Calculated properties

Q: What does r2SCAN give for a Zn atom (neighbours O at 1.91, 1.96, 2.01 and 2.08 Å; nearest metal Zn at 3.11 Å) in low-density a-InGaZnO4 (ρ = 5.24 g/cm³) (defect-free, melt-quenched sample 4) (remark: not checked against measurements; a learned potential made the glass)?
A: The Zn 1s BE shift (initial state only) vs. mean Zn BE of the defect-free film is -0.42 eV.